When the H–vacancy complex (H_i–V_O) in alpha-quartz silicon(IV) oxide [P3221] (overall spin moment 0 μB when the defect charge is +3, 1 μB when it is +2) is calculated with hybrid DFT (HSE06) (remark: one charge is never the lowest (negative U); the pair isn't bound at some charges; an unsure charge correction), the ΔQ (+3/+2) is 4.97 amu^½ Å and the peak atomic displacement for the +3/+2 charge-state pair is 0.59 angstrom.
When La on Hf's site next to Zr on Hf's site in monoclinic HfO2 [P21/c] (net spin 1 μB at charge 0 and 0 μB at charge -1) is calculated with DD-r2SCAN, the ΔQ (0/-1) is 3.67 amu^½ Å and the peak atomic displacement for the 0/-1 charge-state pair is 0.25 angstrom.
We ran DFT (r2SCAN) on a Ni-for-Ti substitution (Ni_Ti) in anatase titanium(IV) oxide (overall spin moment 1 μB when the defect charge is +1, 0 μB when it is 0) (remark: the same atoms are lower as another defect) and found that its ΔQ (+1/0) is 2.24 amu^½ Å and its peak atomic displacement for the +1/0 charge-state pair is 0.24 angstrom.
We ran hybrid DFT (HSE06) on the vacancy–Cd complex (V_Ga–Cd_Ga) in gallium mononitride (overall spin moment 1 μB when the defect charge is +1, 0 μB when it is 0) (remark: the same atoms are lower as another defect) and found that its ΔQ (+1/0) is 1.91 amu^½ Å and its peak atomic displacement for the +1/0 charge-state pair is 0.14 angstrom.
When an Au-for-Si substitution (Au_Si) in 3C-carborundum (overall spin moment 1 μB when the defect charge is +2, 2 μB when it is +1) is calculated with DFT (r2SCAN) (remark: one charge would lose its carrier to a band), the ΔQ (+2/+1) is 0.55 amu^½ Å and the peak atomic displacement for the +2/+1 charge-state pair is 0.04 angstrom.
When Ta on Hf's site in HfZrO4 [Pc] (net spin 0 μB at charge +1 and 1 μB at charge 0) is calculated with DFT (r2SCAN), the ΔQ (+1/0) is 1.46 amu^½ Å and the peak atomic displacement for the +1/0 charge-state pair is 0.10 angstrom.
When O on N's site next to a vacancy of N in β-Si3N4 [P63/m] (on the N site with 3 Si neighbours at a mean 1.73 Å and the N site with 3 Si neighbours at a mean 1.74 Å, net spin 1 μB at charge -1 and 0 μB at charge -2) is calculated with HISS, the ΔQ (-1/-2) is 2.22 amu^½ Å and the peak atomic displacement for the -1/-2 charge-state pair is 0.38 angstrom.
When interstitial Ta (Ta_i) in α-aluminum(III) oxide [R-3c] (μ_tot(q = +3) = 0 μB, μ_tot(q = +2) = 1 μB, q = +2 in a metastable atomic configuration) is calculated with DFT (r2SCAN) (remark: one charge is never the lowest (negative U); it has rearranged away from the named sites), the ΔQ (+3/+2) is 1.55 amu^½ Å and the peak atomic displacement for the +3/+2 charge-state pair is 0.12 angstrom.
When an As-for-Al substitution (As_Al) in aluminium nitride (overall spin moment 1 μB when the defect charge is +1, 0 μB when it is 0) is calculated with DFT (r2SCAN) (remark: one charge is never the lowest (negative U)), the ΔQ (+1/0) is 4.18 amu^½ Å and the peak atomic displacement for the +1/0 charge-state pair is 0.81 angstrom.
We ran hybrid DFT (HSE06) on interstitial C in monoclinic ZrO2 [P21/c] (net spin 1 μB at charge -1 and 0 μB at charge -2, in a metastable form at charge -1) (remark: one charge is never the lowest (negative U)) and found that its ΔQ (-1/-2) is 2.26 amu^½ Å and its peak atomic displacement for the -1/-2 charge-state pair is 0.27 angstrom.
We ran hybrid DFT (HSE06) on the Cl–As complex (Cl_i–As_Si) in elemental silicon (overall spin moment 0 μB when the defect charge is +2, 1 μB when it is +1) (remark: one charge is never the lowest (negative U); the pair isn't bound at some charges) and found that its ΔQ (+2/+1) is 2.00 amu^½ Å and its peak atomic displacement for the +2/+1 charge-state pair is 0.29 angstrom.
When a substitutional In impurity (In_C) in cubic carbon [Fd-3m] (overall spin moment 2 μB when the defect charge is +1, 1 μB when it is 0) is calculated with hybrid DFT (HSE06), the ΔQ (+1/0) is 0.56 amu^½ Å and the peak atomic displacement for the +1/0 charge-state pair is 0.04 angstrom.